According to DFT (r2SCAN), Ta2WMo8 (C2/m) has a reflectivity for light of wavelength 450 nm of 59 %, a reflectivity for light of wavelength 550 nm of 58 %, a reflectivity for light of wavelength 633 nm of 60 % and a reflectivity for light of wavelength 650 nm of 61 %.
According to r2SCAN+rVV10, Y3ScSb4 (Cmmm) has a reflectivity for light of wavelength 450 nm of 39 %, a reflectivity for light of wavelength 550 nm of 40 %, a reflectivity for light of wavelength 633 nm of 41 % and a reflectivity for light of wavelength 650 nm of 41 %.
According to DFT (r2SCAN), La2RhGa2 (C2/m) has a reflectivity for light of wavelength 450 nm of 47 %, a reflectivity for light of wavelength 550 nm of 48 %, a reflectivity for light of wavelength 633 nm of 57 % and a reflectivity for light of wavelength 650 nm of 58 %.
At the DFT (r2SCAN) level, ScRh2Sb (P4/mmm) shows a reflectivity for light of wavelength 450 nm of 48 %, a reflectivity for light of wavelength 550 nm of 52 %, a reflectivity for light of wavelength 633 nm of 49 % and a reflectivity for light of wavelength 650 nm of 48 %.
According to DFT (r2SCAN), Ni20Zn3B6 (Fm-3m) has a reflectivity for light of wavelength 450 nm of 45 %, a reflectivity for light of wavelength 550 nm of 59 %, a reflectivity for light of wavelength 633 nm of 63 % and a reflectivity for light of wavelength 650 nm of 64 %.
According to DFT (r2SCAN), ScW2Mo3 (P4/mmm) has a reflectivity for light of wavelength 450 nm of 57 %, a reflectivity for light of wavelength 550 nm of 61 %, a reflectivity for light of wavelength 633 nm of 63 % and a reflectivity for light of wavelength 650 nm of 63 %.
At the DFT (r2SCAN) level, Sc4RhZn2Ga (R-3m) shows a reflectivity for light of wavelength 450 nm of 41 %, a reflectivity for light of wavelength 550 nm of 44 %, a reflectivity for light of wavelength 633 nm of 48 % and a reflectivity for light of wavelength 650 nm of 48 %.
According to DFT (r2SCAN), Ag2AuIn (I-4m2) has a reflectivity for light of wavelength 450 nm of 65 %, a reflectivity for light of wavelength 550 nm of 70 %, a reflectivity for light of wavelength 633 nm of 73 % and a reflectivity for light of wavelength 650 nm of 74 %.
At the DFT (r2SCAN) level, Y6As3P2S (C2/m) shows a reflectivity for light of wavelength 450 nm of 33 %, a reflectivity for light of wavelength 550 nm of 34 %, a reflectivity for light of wavelength 633 nm of 33 % and a reflectivity for light of wavelength 650 nm of 33 %.
At the DFT (r2SCAN) level, Pd7CuSb2 (I4/mmm) shows a reflectivity for light of wavelength 450 nm of 53 %, a reflectivity for light of wavelength 550 nm of 58 %, a reflectivity for light of wavelength 633 nm of 59 % and a reflectivity for light of wavelength 650 nm of 59 %.
At the DFT (r2SCAN) level, CaAg2In5 (Immm) shows a reflectivity for light of wavelength 450 nm of 72 %, a reflectivity for light of wavelength 550 nm of 75 %, a reflectivity for light of wavelength 633 nm of 77 % and a reflectivity for light of wavelength 650 nm of 77 %.
According to DFT (r2SCAN), CaNi2Ir3 (P6/mmm) has a reflectivity for light of wavelength 450 nm of 69 %, a reflectivity for light of wavelength 550 nm of 66 %, a reflectivity for light of wavelength 633 nm of 65 % and a reflectivity for light of wavelength 650 nm of 66 %.